{"compound": "α-SnMnLi2S4", "method": "DFT-r2SCAN", "mean Bader effective charge QB of Li [e]": 0.89, "mean Bader effective charge QB of Mn [e]": 1.24, "mean Bader effective charge QB of Sn [e]": 1.62, "mean Bader effective charge QB of S [e]": -1.16}
{"compound": "RhAuAl2 intermetallic", "space_group": "Amm2", "method": "DFT-r2SCAN", "mean Bader effective charge QB of Rh [e]": -2.38, "mean Bader effective charge QB of Au [e]": -1.49, "mean Bader effective charge QB of Al [e]": 1.94}
{"compound": "Ca3Ni6Si2 (calcium nickel silicide)", "space_group": "Im-3m", "method": "DFT-r2SCAN", "mean Bader effective charge QB of Ca [e]": 1.26, "mean Bader effective charge QB of Ni [e]": -0.52, "mean Bader effective charge QB of Si [e]": -0.25}
{"compound": "Hg4Ag5P8Cl5", "space_group": "C2/m", "method": "DFT-r2SCAN", "mean Bader effective charge QB of Ag [e]": 0.40, "mean Bader effective charge QB of Hg [e]": 0.41, "mean Bader effective charge QB of P [e]": -0.05, "mean Bader effective charge QB of Cl [e]": -0.65}
{"compound": "Mn5Al8 intermetallic", "space_group": "I-43m", "method": "DFT-r2SCAN", "mean Bader effective charge QB of Mn [e]": -0.57, "mean Bader effective charge QB of Al [e]": 0.36}
{"compound": "Co3OF5", "space_group": "Pmn21", "method": "r2SCAN+U", "mean Bader effective charge QB of Co [e]": 1.63, "mean Bader effective charge QB of O [e]": -1.06, "mean Bader effective charge QB of F [e]": -0.77}
{"compound": "CaLa8Rh4 intermetallic", "space_group": "C2/m", "method": "DFT-r2SCAN", "mean Bader effective charge QB of Ca [e]": 0.16, "mean Bader effective charge QB of La [e]": 0.95, "mean Bader effective charge QB of Rh [e]": -1.94}
{"compound": "La2Co3Ge5 (lanthanum cobalt germanide)", "space_group": "Ibam", "method": "DFT-r2SCAN", "mean Bader effective charge QB of La [e]": 1.49, "mean Bader effective charge QB of Co [e]": -0.32, "mean Bader effective charge QB of Ge [e]": -0.40}
{"compound": "CaVSb3 (calcium vanadium antimonide)", "space_group": "Pbcm", "method": "r2SCAN+rVV10", "mean Bader effective charge QB of Ca [e]": 1.40, "mean Bader effective charge QB of V [e]": 0.89, "mean Bader effective charge QB of Sb [e]": -0.76}
{"compound": "C8H16N4S2", "space_group": "P-1", "method": "r2SCAN+rVV10", "mean Bader effective charge QB of C [e]": 0.31, "mean Bader effective charge QB of H [e]": 0.14, "mean Bader effective charge QB of N [e]": -1.19, "mean Bader effective charge QB of S [e]": 0.00}
{"compound": "NdNiO2 (neodymium nickel oxide)", "space_group": "P4/mmm", "method": "r2SCAN+U", "mean Bader effective charge QB of Nd [e]": 2.09, "mean Bader effective charge QB of Ni [e]": 0.66, "mean Bader effective charge QB of O [e]": -1.37}
{"compound": "Ir3Si (iridium silicide)", "space_group": "I4/mcm", "method": "DFT-r2SCAN", "mean Bader effective charge QB of Ir [e]": -0.54, "mean Bader effective charge QB of Si [e]": 1.61}
{"compound": "CaCu2SiSe4", "space_group": "I-42m", "method": "DFT-r2SCAN", "mean Bader effective charge QB of Ca [e]": 1.53, "mean Bader effective charge QB of Cu [e]": 0.40, "mean Bader effective charge QB of Si [e]": 2.20, "mean Bader effective charge QB of Se [e]": -1.13}
{"compound": "Mg13Ir3 intermetallic", "space_group": "R-3c", "method": "DFT-r2SCAN", "mean Bader effective charge QB of Mg [e]": 1.36, "mean Bader effective charge QB of Ir [e]": -5.90}
{"compound": "AcIrH4 (actinium iridium hydride)", "space_group": "C2/c", "method": "DFT-r2SCAN", "mean Bader effective charge QB of Ac [e]": 2.06, "mean Bader effective charge QB of Ir [e]": -0.45, "mean Bader effective charge QB of H [e]": -0.40}
{"compound": "La3Cu3Au2 intermetallic", "space_group": "Cmcm", "method": "DFT-r2SCAN", "mean Bader effective charge QB of La [e]": 1.46, "mean Bader effective charge QB of Cu [e]": -0.61, "mean Bader effective charge QB of Au [e]": -1.27}